DFT results

As4 Ge3 Mg1 Ni1 (space group No. 2) was studied in r2SCAN+rVV10, where its volume per atom equals 21.0 Å^3/atom.
Within r2SCAN+rVV10, Ge1 O4 Sn2 (space group No. 135) is found to have a volume per atom of 14.5 Å^3/atom.
S5 Sb2 Zn2 (space group No. 62) (NSP calculation) was studied in r2SCAN+rVV10, where its volume per atom equals 23.7 Å^3/atom.
TaO2(NO3) (space group Cmce) was studied in r2SCAN+rVV10, where its volume per atom equals 12.6 Å^3/atom.
Within r2SCAN+rVV10, As1 O1 Y1 Zn1 (space group No. 166) is found to have a volume per atom of 17.2 Å^3/atom.
Co10 Fe7 Ge2 Sn1 (space group No. 139) was studied in r²SCAN, where its volume per atom equals 11.9 Å^3/atom.
Al2 Cr1 O5 (space group No. 63) was studied in HSE06, where its volume per atom equals 9.8 Å^3/atom.
Within r²SCAN, Cs1 Fe4 S8 (space group No. 1) is found to have a volume per atom of 28.5 Å^3/atom.
RbInGeCl6 (space group Pc) was studied in r²SCAN, where its volume per atom equals 31.0 Å^3/atom.
Within r²SCAN, Al1 Nb1 Zr1 (space group No. 47) (NSP calculation) is found to have a volume per atom of 18.8 Å^3/atom.
ZnGa2O2 (space group Pnnm) was studied in r2SCAN+rVV10, where its volume per atom equals 14.2 Å^3/atom.
Within r2SCAN+rVV10, Hf1 O5 W1 (space group No. 9) is found to have a volume per atom of 12.0 Å^3/atom.
Within r²SCAN, B4 C5 V5 W2 (space group No. 187) (NSP calculation) is found to have a volume per atom of 8.8 Å^3/atom.
CaNi5N4 (space group P-4m2) was studied in r²SCAN, where its volume per atom equals 15.1 Å^3/atom.
Ni2 O6 Ru1 Sn1 (space group No. 146) was studied in r2SCAN+U+rVV10, where its volume per atom equals 10.5 Å^3/atom.
Within r²SCAN, Ba2 Ga1 Se3 (space group No. 71) is found to have a volume per atom of 32.2 Å^3/atom.